Simulation summary

With r2SCAN meta-GGA, we obtain for Mg3RuPd2InGa2 (Amm2) a density of 6.994 g/cm³, a mean distance to the nearest neighbour of 2.644 Å, a lattice constant a of 3.217 Å, a lattice constant b of 12.75 Å, a lattice constant c of 7.424 Å and a mean distance from the Ga site to its 4 nearest neighbours of 2.608 Å. Calculations on Ca3Ga2O6 (I4/mmm) (-1% uniaxial strain along [100]) with GW (G0W0@PBE) yield a reflectance at 589 nm of 9.421 %, a refractive index at 589 nm of 1.886, an extinction coefficient at 589 nm of 0.000, a refractive index at 193 nm of 2.185 and an extinction coefficient at 193 nm of 0.236. With r2SCAN meta-GGA, we obtain for Pd3Al (Pm-3m) a volume of 14.5 Å³ per atom. With rSCAN, we obtain for FeSbP (Pmn2_1) an energy of formation of -0.07 eV per atom. With r2SCAN+D3(BJ), we obtain for C4H4GaI3N2 (P-1) (-1.6% biaxial strain in the (001) plane) a longest distance from H to its first shell of neighbours of 1.083 Å and a strain normal to the (001) plane of 1.322 %. Calculations on HfZrTa2N4 (R3m) with DFT-LDA yield a density of states within about 0.2 eV of the Fermi level of 0.376 states/eV per atom. Calculations on SrCaIr2Al6 (Amm2) with r2SCAN+rVV10 yield a density of states within about 0.2 eV of the Fermi level of 0.491 states/eV per atom. Calculations on Ta2W3Nb2 (R-3m) with DFT (PBEsol) yield an elastic constant C33 of 316.0 GPa, an elastic constant C44 of 79.27 GPa, a Poisson's ratio (Hill average) of 0.371, a longitudinal speed of sound in a polycrystal of 4.650 km/s, a transverse speed of sound in a polycrystal of 2.105 km/s and an elastic Debye temperature of 277.1 K. Calculations on MnAu2 (C2/m) with SevenNet-0 (machine-learned potential) (remark: doubtful: it relaxed to a cell whose proportions differ from the given one's by over 8%) yield an energy of formation of -0.06 eV per atom. With DFT (PBEsol), we obtain for Bi2WO6 (Aea2) (-3% biaxial strain in the (001) plane) (remark: doubtful) a mean electron mass of 1.52 electron masses. Calculations on MgHg3S2Se2 (Fmm2) with DFT (PBEsol) yield a volume of 26.4 Å³ per atom. Calculations on La4RhAg2In (R-3m) (+3% biaxial strain in the (0001) plane) with r2SCAN meta-GGA yield a strain normal to the (0001) plane of -2.195 %.